monoclinic BaNbP₂O₈ (C2/m, no. 12), +2.25% uniaxial deformation along [100] by r2SCAN+rVV10 → energy relative to the unstrained cell 1.238 meV/atom, uniaxial stress, positive in tension 1.187 GPa
orthorhombic W₂RuNi (Pmm2, no. 25), +1% uniaxial deformation along [001] by PET-OMat-S (machine-learned potential) → energy relative to the unstrained cell 1.167 meV/atom, uniaxial stress, positive in tension 2.772 GPa
rhombohedral SrCoF₆ (R3̄m, no. 166), +1.5% uniaxial deformation along [11̄00] by PBEsol (remark: doubtful) → energy relative to the unstrained cell 0.408 meV/atom, uniaxial stress, positive in tension 0.611 GPa
ScAgSe2 (R3m), +3% uniaxial strain along [0001] by MS-B86bl → energy relative to the unstrained cell 5.712 meV/atom, uniaxial stress, positive in tension 2.563 GPa
monoclinic Y₄Te₃S₄ (C2/m, no. 12), +3.6% [100]/[010] shear strain by PBEsol → energy relative to the unstrained cell 2.795 meV/atom, shear stress 0.931 GPa
tetragonal ordered Mg₀.₅Zn₀.₅O (P4̄m2, no. 115), (001) biaxial strain, ε = +2% by rigid-ion Morse (force field) → energy relative to the unstrained cell 1.752 meV/atom, mean in-plane stress, positive in tension 1.100 GPa
chalcopyrite MgGeP₂, +0.75% [100]/[001] shear strain by MACE-MPA-0 (machine-learned potential) → energy relative to the unstrained cell 0.146 meV/atom, shear stress 0.281 GPa
trigonal ordered Mg₀.₅Cd₀.₅S (P3m1, no. 156), [11̄00] axis strained by -3%, remaining dimensions unchanged by PBEsol → energy relative to the unstrained cell 5.802 meV/atom, uniaxial stress, positive in tension -2.557 GPa
rock salt ZnO (Fm3̄m, no. 225), [111] axis strained by -1.5%, remaining dimensions unchanged by rigid-ion Morse (force field) → energy relative to the unstrained cell 2.298 meV/atom, uniaxial stress, positive in tension -5.466 GPa
rhombohedral CdPbF₆ (R3̄, no. 148), (0001) biaxial strain, ε = -1.5% by PBEsol → energy relative to the unstrained cell 0.253 meV/atom, mean in-plane stress, positive in tension -0.175 GPa
HgTe (F-43m), -3% biaxial strain in the (001) plane by r2SCAN+SOC → energy relative to the unstrained cell 7.937 meV/atom, mean in-plane stress, positive in tension -1.230 GPa
monoclinic ordered In₀.₆Ga₀.₄P₀.₄Sb₀.₆ (C2, no. 5), (010) biaxial strain, ε = +0.8% by MACE-MPA-0 (machine-learned potential) → energy relative to the unstrained cell 0.707 meV/atom, mean in-plane stress, positive in tension 0.482 GPa
cubic ordered Ge₀.₅Si₂.₅N₄ (F4̄3m, no. 216), +0.8% uniaxial deformation along [111] by PET-OMat-S (machine-learned potential) → energy relative to the unstrained cell 1.088 meV/atom, uniaxial stress, positive in tension 5.105 GPa
orthorhombic ordered Cd₀.₄Zn₀.₆S₀.₆Se₀.₄ (Imm2, no. 44), (010) biaxial strain, ε = +3% by optB88-vdW → energy relative to the unstrained cell 12.85 meV/atom, mean in-plane stress, positive in tension 3.005 GPa
tetragonal Ga₂NAs (P4̄m2, no. 115), +3% [110]/[001] shear strain by r2SCAN → energy relative to the unstrained cell 3.461 meV/atom, shear stress 2.265 GPa
monoclinic BeCdSe₂ (Cm, no. 8), (010) biaxial strain, ε = -0.75% by r2SCAN → energy relative to the unstrained cell 0.997 meV/atom, mean in-plane stress, positive in tension -0.961 GPa